{"formula": "Sr2ZrPbO6", "sg": "R3", "xc": "DFT-PBEsol", "elastic constant C44 [GPa]": 54.18, "highest zone-centre vibration of the computed cell [cm⁻¹]": 712.0, "Poisson's ratio (Hill average)": 0.307, "longitudinal speed of sound in a polycrystal [km/s]": 5.614, "transverse speed of sound in a polycrystal [km/s]": 2.965, "elastic Debye temperature [K]": 407.3}
{"formula": "Ca3PtAl3Sn2", "sg": "P-62m", "xc": "PET-MAD-S 1.6 (machine-learned potential)", "elastic constant C44 [GPa]": 56.86, "Poisson's ratio (Hill average)": 0.228, "longitudinal speed of sound in a polycrystal [km/s]": 4.759, "transverse speed of sound in a polycrystal [km/s]": 2.824, "elastic Debye temperature [K]": 329.1}
{"formula": "Nb4Co3", "sg": "P6/mmm", "xc": "PET-OMat-S (machine-learned potential)", "elastic constant C44 [GPa]": 58.49, "highest zone-centre vibration of the computed cell [cm⁻¹]": 362.6, "Poisson's ratio (Hill average)": 0.300, "longitudinal speed of sound in a polycrystal [km/s]": 5.862, "transverse speed of sound in a polycrystal [km/s]": 3.132, "elastic Debye temperature [K]": 424.5}
{"formula": "Y2Pt2Sn", "sg": "P4/mbm", "xc": "MACE-MPA-0 (machine-learned potential)", "elastic constant C44 [GPa]": 48.21, "Poisson's ratio (Hill average)": 0.332, "longitudinal speed of sound in a polycrystal [km/s]": 3.785, "transverse speed of sound in a polycrystal [km/s]": 1.900, "elastic Debye temperature [K]": 225.0}
{"formula": "HfMoN2", "sg": "P-6m2", "xc": "PET-MAD-S 1.6 (machine-learned potential)", "elastic constant C44 [GPa]": 7.41, "Poisson's ratio (Hill average)": 0.441}
{"formula": "Ir2PdGa3", "sg": "P4/mmm", "xc": "PET-OMat-S (machine-learned potential)", "elastic constant C44 [GPa]": 53.49, "Poisson's ratio (Hill average)": 0.362, "longitudinal speed of sound in a polycrystal [km/s]": 4.323, "transverse speed of sound in a polycrystal [km/s]": 2.009, "elastic Debye temperature [K]": 275.6}
{"formula": "Au3Ag5", "sg": "I-4m2", "xc": "SevenNet-0 (machine-learned potential)", "elastic constant C44 [GPa]": 14.04, "Poisson's ratio (Hill average)": 0.439, "longitudinal speed of sound in a polycrystal [km/s]": 3.019, "transverse speed of sound in a polycrystal [km/s]": 0.995, "elastic Debye temperature [K]": 128.4}
{"formula": "AgAl6", "sg": "I4/mmm", "xc": "MACE-MPA-0 (machine-learned potential)", "elastic constant C44 [GPa]": 22.76, "Poisson's ratio (Hill average)": 0.368, "longitudinal speed of sound in a polycrystal [km/s]": 5.538, "transverse speed of sound in a polycrystal [km/s]": 2.533, "elastic Debye temperature [K]": 333.3}
{"formula": "Sn6SiGe7", "sg": "R3m", "xc": "GFN1-xTB (tight binding)", "elastic constant C44 [GPa]": 17.45, "Poisson's ratio (Hill average)": 0.361, "Vickers hardness (empirical estimate) [GPa]": 2.635}
{"formula": "Rh2AgSn4", "sg": "R-3m", "xc": "PET-MAD-S 1.6 (machine-learned potential)", "elastic constant C44 [GPa]": 36.23, "Poisson's ratio (Hill average)": 0.371, "longitudinal speed of sound in a polycrystal [km/s]": 3.776, "transverse speed of sound in a polycrystal [km/s]": 1.707, "elastic Debye temperature [K]": 207.1}
{"formula": "V2Pd2C", "sg": "R-3m", "xc": "PET-MAD-S 1.6 (machine-learned potential)", "elastic constant C44 [GPa]": 59.39, "Poisson's ratio (Hill average)": 0.325, "longitudinal speed of sound in a polycrystal [km/s]": 5.672, "transverse speed of sound in a polycrystal [km/s]": 2.887, "elastic Debye temperature [K]": 416.2}
{"formula": "Mg2MnBr6", "sg": "P-31m", "xc": "rVV10", "elastic constant C44 [GPa]": 6.21, "highest zone-centre vibration of the computed cell [cm⁻¹]": 263.0, "largest spin moment on one atom [μB]": 4.507, "Poisson's ratio (Hill average)": 0.285}
{"formula": "BaPdSbO6", "sg": "P312", "xc": "MACE-MPA-0 (machine-learned potential)", "elastic constant C44 [GPa]": 26.89, "Poisson's ratio (Hill average)": 0.332, "longitudinal speed of sound in a polycrystal [km/s]": 4.806, "transverse speed of sound in a polycrystal [km/s]": 2.410, "elastic Debye temperature [K]": 317.9}
{"formula": "ordered Hg0.5Zn0.5S0.5Te0.5", "sg": "P-4m2", "xc": "SevenNet-0 (machine-learned potential)", "elastic constant C44 [GPa]": 8.94, "Poisson's ratio (Hill average)": 0.393}
{"formula": "YNi2Cu", "sg": "R-3m", "xc": "PET-OMat-S (machine-learned potential)", "elastic constant C44 [GPa]": 23.17, "Poisson's ratio (Hill average)": 0.332, "longitudinal speed of sound in a polycrystal [km/s]": 4.560, "transverse speed of sound in a polycrystal [km/s]": 2.285, "elastic Debye temperature [K]": 302.2}
{"formula": "Sc3Cu2Zn", "sg": "P4/mmm", "xc": "PET-OMat-S (machine-learned potential)", "elastic constant C44 [GPa]": 51.66, "Poisson's ratio (Hill average)": 0.287}
{"formula": "Pt2AuSn6", "sg": "P-31m", "xc": "SevenNet-l3i5 (machine-learned potential)", "elastic constant C44 [GPa]": 17.89, "Poisson's ratio (Hill average)": 0.443, "longitudinal speed of sound in a polycrystal [km/s]": 3.046, "transverse speed of sound in a polycrystal [km/s]": 0.972, "elastic Debye temperature [K]": 112.0}
{"formula": "HfSnPtS6", "sg": "P312", "xc": "rVV10", "elastic constant C44 [GPa]": 5.62}
{"formula": "MgTi2C", "sg": "R-3m", "xc": "PET-MAD-S 1.6 (machine-learned potential)", "elastic constant C44 [GPa]": 44.66, "Poisson's ratio (Hill average)": 0.231, "longitudinal speed of sound in a polycrystal [km/s]": 7.151, "transverse speed of sound in a polycrystal [km/s]": 4.229, "elastic Debye temperature [K]": 563.8}
{"formula": "Cu3VSSe3", "sg": "R3m", "xc": "PET-OMAD-S+D3(BJ) (machine-learned potential)", "elastic constant C44 [GPa]": 27.80, "Poisson's ratio (Hill average)": 0.282, "longitudinal speed of sound in a polycrystal [km/s]": 3.793, "transverse speed of sound in a polycrystal [km/s]": 2.091, "elastic Debye temperature [K]": 259.5}
{"formula": "YRhSb", "sg": "F-43m", "xc": "DFT-PBEsol", "elastic constant C44 [GPa]": 36.51, "Poisson's ratio (Hill average)": 0.323, "longitudinal speed of sound in a polycrystal [km/s]": 4.677, "transverse speed of sound in a polycrystal [km/s]": 2.392, "elastic Debye temperature [K]": 282.6}
{"formula": "Mn3Ni2", "sg": "P4/mmm", "xc": "PET-OMat-S (machine-learned potential)", "elastic constant C44 [GPa]": 93.45, "Poisson's ratio (Hill average)": 0.334}
{"formula": "Sc3IrRh2Sn3", "sg": "P-62m", "xc": "PET-OMAD-S (machine-learned potential)", "elastic constant C44 [GPa]": 70.38, "Poisson's ratio (Hill average)": 0.337, "longitudinal speed of sound in a polycrystal [km/s]": 4.585, "transverse speed of sound in a polycrystal [km/s]": 2.275, "elastic Debye temperature [K]": 287.8}
{"formula": "LiRhS2", "sg": "P-3m1", "xc": "DFT-PBEsol", "elastic constant C44 [GPa]": 32.38, "Poisson's ratio (Hill average)": 0.269, "longitudinal speed of sound in a polycrystal [km/s]": 5.252, "transverse speed of sound in a polycrystal [km/s]": 2.951, "elastic Debye temperature [K]": 393.8}